Relaxed structures from a DFT study of Ir(C2H4)2Cp adsorbed on Ir(111) precovered with 3.7 NH per nm²

They can include metastable forms and reference structures, such as a clean host or a free molecule. Learned potentials proposed many of the starting structures, and made any amorphous part.

A slab (C9H19Ir151N6), relaxed in rev-vdW-DF2 with the first 100 atoms held:
185
Lattice="13.643 0 0 -6.8215 11.8152 0 0 0 32.5" pbc="T T F"
Ir 1.364 0.788 6
Ir 4.093 0.788 6
Ir 6.821 0.788 6
Ir 9.55 0.788 6
Ir 12.279 0.788 6
Ir 0 3.151 6
Ir 2.729 3.151 6
Ir 5.457 3.151 6
Ir 8.186 3.151 6
Ir 10.914 3.151 6
Ir -1.364 5.514 6
Ir 1.364 5.514 6
Ir 4.093 5.514 6
Ir 6.822 5.514 6
Ir 9.55 5.514 6
Ir -2.729 7.877 6
Ir 0 7.877 6
Ir 2.729 7.877 6
Ir 5.457 7.877 6
Ir 8.186 7.877 6
Ir -4.093 10.24 6
Ir -1.364 10.24 6
Ir 1.364 10.24 6
Ir 4.093 10.24 6
Ir 6.822 10.24 6
Ir 0 0 8.228
Ir 2.729 0 8.228
Ir 5.457 0 8.228
Ir 8.186 0 8.228
Ir 10.914 0 8.228
Ir -1.364 2.363 8.228
Ir 1.364 2.363 8.228
Ir 4.093 2.363 8.228
Ir 6.822 2.363 8.228
Ir 9.55 2.363 8.228
Ir -2.729 4.726 8.228
Ir 0 4.726 8.228
Ir 2.729 4.726 8.228
Ir 5.457 4.726 8.228
Ir 8.186 4.726 8.228
Ir -4.093 7.089 8.228
Ir -1.364 7.089 8.228
Ir 1.364 7.089 8.228
Ir 4.093 7.089 8.228
Ir 6.821 7.089 8.228
Ir -5.457 9.452 8.228
Ir -2.729 9.452 8.228
Ir 0 9.452 8.228
Ir 2.729 9.452 8.228
Ir 5.457 9.452 8.228
Ir 0 1.575 10.456
Ir 2.729 1.575 10.456
Ir 5.457 1.575 10.456
Ir 8.186 1.575 10.456
Ir 10.914 1.575 10.456
Ir -1.364 3.938 10.456
Ir 1.364 3.938 10.456
Ir 4.093 3.938 10.456
Ir 6.822 3.938 10.456
Ir 9.55 3.938 10.456
Ir -2.729 6.301 10.456
Ir 0 6.301 10.456
Ir 2.729 6.301 10.456
Ir 5.457 6.301 10.456
Ir 8.186 6.301 10.456
Ir -4.093 8.665 10.456
Ir -1.364 8.665 10.456
Ir 1.364 8.665 10.456
Ir 4.093 8.665 10.456
Ir 6.821 8.665 10.456
Ir -5.457 11.027 10.456
Ir -2.729 11.027 10.456
Ir 0 11.027 10.456
Ir 2.729 11.027 10.456
Ir 5.457 11.027 10.456
Ir 1.364 0.788 12.684
Ir 4.093 0.788 12.684
Ir 6.821 0.788 12.684
Ir 9.55 0.788 12.684
Ir 12.279 0.788 12.684
Ir 0 3.151 12.684
Ir 2.729 3.151 12.684
Ir 5.457 3.151 12.684
Ir 8.186 3.151 12.684
Ir 10.914 3.151 12.684
Ir -1.364 5.514 12.684
Ir 1.364 5.514 12.684
Ir 4.093 5.514 12.684
Ir 6.822 5.514 12.684
Ir 9.55 5.514 12.684
Ir -2.729 7.877 12.684
Ir 0 7.877 12.684
Ir 2.729 7.877 12.684
Ir 5.457 7.877 12.684
Ir 8.186 7.877 12.684
Ir -4.093 10.24 12.684
Ir -1.364 10.24 12.684
Ir 1.364 10.24 12.684
Ir 4.093 10.24 12.684
Ir 6.822 10.24 12.684
Ir 2.732 0 14.907
Ir 5.455 0.001 14.863
Ir 8.185 0.004 14.909
Ir 10.912 0.003 14.869
Ir 13.64 0.002 14.899
Ir 1.367 2.363 14.881
Ir 4.095 2.356 14.928
Ir 6.807 2.361 14.915
Ir 9.554 2.366 14.906
Ir 12.281 2.351 14.912
Ir 0.004 4.733 14.907
Ir 2.737 4.728 14.914
Ir 5.46 4.728 14.861
Ir 8.183 4.728 14.907
Ir 10.911 4.726 14.891
Ir -1.364 7.08 14.9
Ir 1.364 7.088 14.867
Ir 4.092 7.08 14.906
Ir 6.828 7.079 14.913
Ir 9.549 7.088 14.896
Ir -5.459 9.455 14.896
Ir -2.723 9.459 14.899
Ir 0.001 9.453 14.911
Ir 2.73 9.45 14.904
Ir 5.454 9.454 14.893
Ir 5.446 1.561 17.128
Ir 8.191 1.628 17.067
Ir 10.924 1.637 17.143
Ir -1.32 3.91 17.082
Ir 1.365 3.956 17.073
Ir 2.731 6.302 17.149
Ir -1.412 8.631 17.057
Ir 4.132 8.645 17.064
Ir -4.1 8.725 17.076
Ir 6.826 8.672 17.073
Ir -0.011 1.605 17.166
Ir 2.725 1.609 17.168
Ir 4.042 3.918 17.151
Ir 6.829 3.903 17.165
Ir 9.545 3.914 17.169
Ir -2.691 6.32 17.178
Ir -0.058 6.276 17.161
Ir 8.192 6.346 17.165
Ir 5.46 6.352 17.154
Ir 1.36 8.716 17.169
Ir -5.466 11 17.172
Ir -2.728 10.988 17.162
Ir 0.049 11 17.186
Ir 2.674 11 17.162
Ir 5.474 10.987 17.155
N 10.902 0.008 18.325
N 1.354 0.792 18.403
N 5.444 4.734 18.36
N 9.562 5.522 18.396
N 1.338 7.098 18.369
N -1.354 11.801 18.389
H 1.332 0.773 19.428
H 5.44 4.74 19.384
H 9.567 5.513 19.42
H 1.338 7.098 19.394
H -1.368 11.811 19.413
H 4.078 11.812 19.376
H 4.106 9.027 19.934
H 1.744 10.306 20.038
H 10.598 2.07 20.338
H 6.281 11.37 20.313
H 12.659 1.316 20.571
H 8.941 1.39 20.685
C 3.614 9.383 20.841
C 2.365 10.059 20.899
C 12.66 0.3 20.984
C 9.97 1.515 21.041
Ir 3.952 11.481 21.748
C 4.128 9.298 22.179
C 2.092 10.382 22.277
C 12.74 0.119 22.405
C 10.237 1.589 22.448
H 5.067 8.829 22.462
H 1.199 10.882 22.646
H 11.081 2.196 22.789
H 6.424 11.049 22.801
H 12.816 0.991 23.058
C 3.167 9.876 23.082
H 9.409 1.555 23.163
H 3.235 9.908 24.165

A slab (C9H19Ir151N6), relaxed in rev-vdW-DF2 with the first 100 atoms held:
185
Lattice="13.643 0 0 -6.8215 11.8152 0 0 0 32.5" pbc="T T F"
Ir 1.364 0.788 6
Ir 4.093 0.788 6
Ir 6.821 0.788 6
Ir 9.55 0.788 6
Ir 12.279 0.788 6
Ir 0 3.151 6
Ir 2.729 3.151 6
Ir 5.457 3.151 6
Ir 8.186 3.151 6
Ir 10.914 3.151 6
Ir -1.364 5.514 6
Ir 1.364 5.514 6
Ir 4.093 5.514 6
Ir 6.822 5.514 6
Ir 9.55 5.514 6
Ir -2.729 7.877 6
Ir 0 7.877 6
Ir 2.729 7.877 6
Ir 5.457 7.877 6
Ir 8.186 7.877 6
Ir -4.093 10.24 6
Ir -1.364 10.24 6
Ir 1.364 10.24 6
Ir 4.093 10.24 6
Ir 6.822 10.24 6
Ir 0 0 8.228
Ir 2.729 0 8.228
Ir 5.457 0 8.228
Ir 8.186 0 8.228
Ir 10.914 0 8.228
Ir -1.364 2.363 8.228
Ir 1.364 2.363 8.228
Ir 4.093 2.363 8.228
Ir 6.822 2.363 8.228
Ir 9.55 2.363 8.228
Ir -2.729 4.726 8.228
Ir 0 4.726 8.228
Ir 2.729 4.726 8.228
Ir 5.457 4.726 8.228
Ir 8.186 4.726 8.228
Ir -4.093 7.089 8.228
Ir -1.364 7.089 8.228
Ir 1.364 7.089 8.228
Ir 4.093 7.089 8.228
Ir 6.821 7.089 8.228
Ir -5.457 9.452 8.228
Ir -2.729 9.452 8.228
Ir 0 9.452 8.228
Ir 2.729 9.452 8.228
Ir 5.457 9.452 8.228
Ir 0 1.575 10.456
Ir 2.729 1.575 10.456
Ir 5.457 1.575 10.456
Ir 8.186 1.575 10.456
Ir 10.914 1.575 10.456
Ir -1.364 3.938 10.456
Ir 1.364 3.938 10.456
Ir 4.093 3.938 10.456
Ir 6.822 3.938 10.456
Ir 9.55 3.938 10.456
Ir -2.729 6.301 10.456
Ir 0 6.301 10.456
Ir 2.729 6.301 10.456
Ir 5.457 6.301 10.456
Ir 8.186 6.301 10.456
Ir -4.093 8.665 10.456
Ir -1.364 8.665 10.456
Ir 1.364 8.665 10.456
Ir 4.093 8.665 10.456
Ir 6.821 8.665 10.456
Ir -5.457 11.027 10.456
Ir -2.729 11.027 10.456
Ir 0 11.027 10.456
Ir 2.729 11.027 10.456
Ir 5.457 11.027 10.456
Ir 1.364 0.788 12.684
Ir 4.093 0.788 12.684
Ir 6.821 0.788 12.684
Ir 9.55 0.788 12.684
Ir 12.279 0.788 12.684
Ir 0 3.151 12.684
Ir 2.729 3.151 12.684
Ir 5.457 3.151 12.684
Ir 8.186 3.151 12.684
Ir 10.914 3.151 12.684
Ir -1.364 5.514 12.684
Ir 1.364 5.514 12.684
Ir 4.093 5.514 12.684
Ir 6.822 5.514 12.684
Ir 9.55 5.514 12.684
Ir -2.729 7.877 12.684
Ir 0 7.877 12.684
Ir 2.729 7.877 12.684
Ir 5.457 7.877 12.684
Ir 8.186 7.877 12.684
Ir -4.093 10.24 12.684
Ir -1.364 10.24 12.684
Ir 1.364 10.24 12.684
Ir 4.093 10.24 12.684
Ir 6.822 10.24 12.684
Ir 2.732 0 14.903
Ir 5.456 0.001 14.864
Ir 8.186 0.003 14.911
Ir 10.911 0.003 14.87
Ir 13.639 0 14.901
Ir 1.366 2.363 14.878
Ir 4.099 2.357 14.92
Ir 6.808 2.361 14.915
Ir 9.556 2.366 14.909
Ir 12.278 2.351 14.91
Ir 0.003 4.732 14.906
Ir 2.737 4.728 14.913
Ir 5.461 4.729 14.86
Ir 8.183 4.728 14.908
Ir 10.91 4.726 14.891
Ir -1.365 7.08 14.9
Ir 1.364 7.089 14.868
Ir 4.092 7.082 14.907
Ir 6.827 7.08 14.913
Ir 9.548 7.088 14.896
Ir -5.459 9.454 14.894
Ir -2.724 9.459 14.899
Ir 0.001 9.452 14.91
Ir 2.729 9.451 14.906
Ir 5.455 9.456 14.896
Ir 5.443 1.561 17.13
Ir 8.191 1.628 17.067
Ir 10.924 1.63 17.146
Ir -1.32 3.909 17.082
Ir 4.042 3.916 17.148
Ir 1.364 3.957 17.071
Ir 2.731 6.3 17.147
Ir -1.412 8.631 17.057
Ir 4.132 8.646 17.065
Ir -4.102 8.727 17.077
Ir 6.827 8.674 17.073
Ir -0.012 1.606 17.166
Ir 2.725 1.609 17.155
Ir 6.828 3.903 17.166
Ir 9.544 3.915 17.171
Ir -2.693 6.32 17.178
Ir -0.061 6.274 17.161
Ir 8.19 6.348 17.165
Ir 5.459 6.351 17.152
Ir 1.36 8.717 17.173
Ir -5.465 11 17.174
Ir -2.73 10.987 17.161
Ir 0.049 11 17.184
Ir 2.674 11 17.174
Ir 5.465 10.991 17.162
N 10.895 0.009 18.356
N 1.362 0.799 18.384
N 5.441 4.734 18.36
N 9.56 5.524 18.395
N 1.336 7.094 18.365
N -1.353 11.797 18.385
H 10.891 0.012 19.382
H 1.382 0.833 19.431
H 5.433 4.743 19.384
H 9.563 5.521 19.419
H 1.335 7.09 19.39
H -1.369 11.797 19.411
H 12.504 1.697 20.101
H 2.627 2.885 20.109
H 6.486 10.932 20.184
H -3.846 11.273 20.442
H 0.989 3.552 20.561
H 3.764 1.099 20.66
C 1.864 2.978 20.887
C 12.777 1.141 20.999
C 6.388 11.6 21.041
C 3.101 0.336 21.086
Ir 1.269 1.148 21.805
C -0.826 1.669 22.341
C 2.237 2.969 22.272
C 6.725 11.294 22.402
C 3.028 0.195 22.513
H 3.295 2.856 22.529
H -1.123 2.673 22.633
H 7.086 10.333 22.757
H -4.008 11.025 22.936
H 1.677 3.571 22.993
C 13.261 0.629 23.221
H 3.656 0.817 23.155
H -0.292 0.692 24.301

A slab (C9H19Ir151N6), relaxed in rev-vdW-DF2 with the first 100 atoms held:
185
Lattice="13.643 0 0 -6.8215 11.8152 0 0 0 32.5" pbc="T T F"
Ir 1.364 0.788 6
Ir 4.093 0.788 6
Ir 6.821 0.788 6
Ir 9.55 0.788 6
Ir 12.279 0.788 6
Ir 0 3.151 6
Ir 2.729 3.151 6
Ir 5.457 3.151 6
Ir 8.186 3.151 6
Ir 10.914 3.151 6
Ir -1.364 5.514 6
Ir 1.364 5.514 6
Ir 4.093 5.514 6
Ir 6.822 5.514 6
Ir 9.55 5.514 6
Ir -2.729 7.877 6
Ir 0 7.877 6
Ir 2.729 7.877 6
Ir 5.457 7.877 6
Ir 8.186 7.877 6
Ir -4.093 10.24 6
Ir -1.364 10.24 6
Ir 1.364 10.24 6
Ir 4.093 10.24 6
Ir 6.822 10.24 6
Ir 0 0 8.228
Ir 2.729 0 8.228
Ir 5.457 0 8.228
Ir 8.186 0 8.228
Ir 10.914 0 8.228
Ir -1.364 2.363 8.228
Ir 1.364 2.363 8.228
Ir 4.093 2.363 8.228
Ir 6.822 2.363 8.228
Ir 9.55 2.363 8.228
Ir -2.729 4.726 8.228
Ir 0 4.726 8.228
Ir 2.729 4.726 8.228
Ir 5.457 4.726 8.228
Ir 8.186 4.726 8.228
Ir -4.093 7.089 8.228
Ir -1.364 7.089 8.228
Ir 1.364 7.089 8.228
Ir 4.093 7.089 8.228
Ir 6.821 7.089 8.228
Ir -5.457 9.452 8.228
Ir -2.729 9.452 8.228
Ir 0 9.452 8.228
Ir 2.729 9.452 8.228
Ir 5.457 9.452 8.228
Ir 0 1.575 10.456
Ir 2.729 1.575 10.456
Ir 5.457 1.575 10.456
Ir 8.186 1.575 10.456
Ir 10.914 1.575 10.456
Ir -1.364 3.938 10.456
Ir 1.364 3.938 10.456
Ir 4.093 3.938 10.456
Ir 6.822 3.938 10.456
Ir 9.55 3.938 10.456
Ir -2.729 6.301 10.456
Ir 0 6.301 10.456
Ir 2.729 6.301 10.456
Ir 5.457 6.301 10.456
Ir 8.186 6.301 10.456
Ir -4.093 8.665 10.456
Ir -1.364 8.665 10.456
Ir 1.364 8.665 10.456
Ir 4.093 8.665 10.456
Ir 6.821 8.665 10.456
Ir -5.457 11.027 10.456
Ir -2.729 11.027 10.456
Ir 0 11.027 10.456
Ir 2.729 11.027 10.456
Ir 5.457 11.027 10.456
Ir 1.364 0.788 12.684
Ir 4.093 0.788 12.684
Ir 6.821 0.788 12.684
Ir 9.55 0.788 12.684
Ir 12.279 0.788 12.684
Ir 0 3.151 12.684
Ir 2.729 3.151 12.684
Ir 5.457 3.151 12.684
Ir 8.186 3.151 12.684
Ir 10.914 3.151 12.684
Ir -1.364 5.514 12.684
Ir 1.364 5.514 12.684
Ir 4.093 5.514 12.684
Ir 6.822 5.514 12.684
Ir 9.55 5.514 12.684
Ir -2.729 7.877 12.684
Ir 0 7.877 12.684
Ir 2.729 7.877 12.684
Ir 5.457 7.877 12.684
Ir 8.186 7.877 12.684
Ir -4.093 10.24 12.684
Ir -1.364 10.24 12.684
Ir 1.364 10.24 12.684
Ir 4.093 10.24 12.684
Ir 6.822 10.24 12.684
Ir 2.732 0 14.903
Ir 5.456 0.001 14.863
Ir 8.186 0.003 14.911
Ir 10.911 0.003 14.87
Ir 13.639 0 14.901
Ir 1.366 2.363 14.879
Ir 4.1 2.357 14.92
Ir 6.808 2.361 14.915
Ir 9.556 2.366 14.909
Ir 12.278 2.351 14.911
Ir 0.003 4.732 14.906
Ir 2.737 4.727 14.913
Ir 5.461 4.728 14.86
Ir 8.183 4.728 14.908
Ir 10.91 4.726 14.891
Ir -1.365 7.08 14.9
Ir 1.364 7.089 14.868
Ir 4.093 7.082 14.907
Ir 6.827 7.08 14.912
Ir 9.548 7.088 14.896
Ir -5.459 9.454 14.893
Ir -2.723 9.458 14.899
Ir 0.001 9.452 14.91
Ir 2.73 9.451 14.906
Ir 5.455 9.455 14.896
Ir 5.443 1.561 17.13
Ir 8.191 1.628 17.067
Ir 10.925 1.63 17.147
Ir -1.32 3.908 17.082
Ir 4.042 3.916 17.149
Ir 1.364 3.957 17.072
Ir 2.731 6.3 17.147
Ir -1.412 8.631 17.057
Ir 4.132 8.646 17.065
Ir -4.101 8.727 17.077
Ir 6.827 8.673 17.073
Ir -0.012 1.606 17.169
Ir 2.725 1.609 17.156
Ir 6.828 3.903 17.166
Ir 9.544 3.914 17.171
Ir -2.692 6.32 17.178
Ir -0.061 6.274 17.161
Ir 8.19 6.348 17.166
Ir 5.459 6.351 17.152
Ir 1.36 8.717 17.173
Ir -5.464 11 17.173
Ir -2.73 10.986 17.16
Ir 0.05 10.999 17.183
Ir 2.674 10.999 17.174
Ir 5.465 10.991 17.161
N 10.896 0.008 18.356
N 1.363 0.798 18.385
N 5.442 4.734 18.36
N 9.56 5.524 18.395
N 1.336 7.094 18.365
N -1.352 11.796 18.384
H 10.892 0.008 19.382
H 1.388 0.822 19.431
H 5.434 4.742 19.384
H 9.564 5.52 19.419
H 1.335 7.09 19.389
H -1.368 11.795 19.41
H 6.522 10.865 20.127
H 12.516 1.624 20.16
H 2.626 2.838 20.16
H -3.806 11.224 20.376
H 3.789 1.048 20.651
H 0.988 3.474 20.657
C 12.804 1.034 21.032
C 1.871 2.896 20.951
C 6.428 11.497 21.011
C 3.137 0.263 21.052
Ir 1.304 1.03 21.812
C 2.263 2.842 22.329
C -0.79 1.506 22.394
C 6.784 11.139 22.354
C 3.077 0.068 22.473
H 3.326 2.729 22.569
H -1.095 2.494 22.732
H 7.16 10.167 22.664
H -3.948 10.882 22.862
H 3.703 0.673 23.134
H 1.708 3.415 23.078
C 13.318 0.435 23.224
H -0.223 0.453 24.305
